Calculated properties

With TASK, we obtain for Al1 B3 N4 (P-4m2) (under an applied pressure of 12 GPa) a calculated band gap of 4.49 eV.

With DFT (LDA), we obtain for B1 Ca1 N3 Sr2 (P4/mmm) a calculated band gap of 0.90 eV.

With DFT-HSE06, we obtain for villiaumite (NaF) (under biaxial strain of +3% in the (111) plane, other dimensions fixed) a calculated band gap of 8.23 eV. In the lab, unstrained NaF (NaCl structure, Fm-3m) shows a band gap of 12.0 eV (approximate value).

Calculations on Pt5 V1 (Cmmm) with HSEsol yield a calculated band gap of 0.00 eV.